Computed values

La3Ga4Ge2 [C2/m] | r²SCAN | enthalpy of formation -0.85 eV atom⁻¹